Calculated properties

Co [Fm-3m, No. 225], adsorbed H* on the (111) facet, bulk-terminated stepped (332) surface, B-type close-packed step with a triangular microfacet, 11.3 Å terraces, H at the step, one per 7.3 Å of step length, coordinated to 2 Co at the step foot, 1 on the terrace and 1 at the step edge by PBEsol -> atomic magnetic moment of hydrogen 0.0 μ_B